Simulation summary

At the HSE06 on r2SCAN geometries level, CdTe (F-43m) at a substitutional In doping level of 9.0×10²⁰ cm⁻³ (Cd-site dopant fraction x = 6.25%) (periodic array of neutral dopants, at the undoped r2SCAN+rVV10 lattice, no spin-orbit coupling) (remark: not checked against measurements; its carriers are neither clearly free nor bound) shows a mean energy of the minority-spin In s level in the conduction band (above the valence band edge) of 2.33 eV, a bottom of the minority-spin In s level in the conduction band (above the valence band edge) of 2.19 eV, a top of the minority-spin In s level in the conduction band (above the valence band edge) of 2.38 eV, a filling of the minority-spin In s level in the conduction band of 0.0 % and a share on In of the minority-spin In s level in the conduction band of 30 %.
According to r2SCAN meta-GGA, ZnTe (F-43m) with In on 1.56% of the Zn sites (2.8×10²⁰ cm⁻³) (periodic array of neutral dopants, at the undoped r2SCAN+rVV10 lattice, no spin-orbit coupling) (remark: not checked against measurements; its carriers are neither clearly free nor bound) has a mean energy of the minority-spin In s level in the conduction band (above the valence band edge) of 2.12 eV, a bottom of the minority-spin In s level in the conduction band (above the valence band edge) of 2.02 eV, a top of the minority-spin In s level in the conduction band (above the valence band edge) of 2.18 eV, a filling of the minority-spin In s level in the conduction band of 0.0 % and a share on In of the minority-spin In s level in the conduction band of 36 %.